Computed values

Task: estimate the DFT-r2SCAN result for monoclinic AlB3NAs3 [#6].
Answer: E_f 0.21 eV/atom